First-principles data

ordered NbAs0.5P0.5 (Cm) by WC → density of states within about 0.4 eV of the Fermi level 0.287 states/eV per atom
ordered Hf0.125Ti0.875N (P2/m), (100) in-plane biaxial strain of -0.5% by r²SCAN → density of states within about 0.4 eV of the Fermi level 0.400 states/eV per atom, energy relative to the unstrained cell 1.008 meV/atom, mean in-plane stress, positive in tension -3.154 GPa
CdHgSTe (P3m1), +0.5% uniaxial strain along [0001] by r2SCAN+SOC → volume 30.4 Å³ per atom
MoWSSe3 (Cm) by PET-OMat-S+D3(BJ) (machine-learned potential) → bulk modulus 55 GPa
ZnB2CSi (Pmn21) by GGA-PBE → density of states within about 0.2 eV of the Fermi level 0.108 states/eV per atom
BiTlCs2Br6 (Fm-3m) by DFT-LDA → calculated smallest direct gap 1.575 eV
Ba2BiTaO6 (C2/m), -1.5% biaxial strain in the (100) plane by PET-OMAD-S (machine-learned potential) → volume 15.3 Å³ per atom
L12 trinickel silicide, (111) biaxial strain, ε∥ = +3.6%, ε⊥ = 0 by PET-OMat-S (machine-learned potential) → energy relative to the unstrained cell 41.51 meV/atom, mean in-plane stress, positive in tension 15.30 GPa
AgSb2 (P21/c) by rSCAN → calculated band gap 0.50 eV
PdPtGeSi (P21/m) by r²SCAN → volume 15.7 Å³ per atom
ordered Mg0.5Zn0.5O (P3m1) by GGA-PBE → electron effective mass 0.27 electron masses
TiHfSe2Te2, atomically thin sheet, -1.2% in-plane uniaxial strain perpendicular to the shortest lattice vector by GGA-PBE → lattice constant a 3.734 Å, lattice constant b 6.473 Å, mean distance to the nearest neighbour 2.674 Å, height between the outermost atoms 3.643 Å, shortest distance from Ti to its first shell of neighbours 2.590 Å, longest distance from Ti to its first shell of neighbours 2.800 Å
Pt5Mo (Cm), (001) in-plane biaxial strain of +2% by AM05 → density of states within about 0.2 eV of the Fermi level 0.947 states/eV per atom
Pb3C2Ge (Cm) by DFT-LDA → density of states within about 0.4 eV of the Fermi level 0.275 states/eV per atom
SrSbP (P4/nmm), (001) in-plane biaxial strain of +0.8% by GGA-PBEsol → volume 28.5 Å³ per atom
VLaS4 (P2/m) by PBE+D3(BJ) → mean distance from the S site to its first shell of neighbours 2.293 Å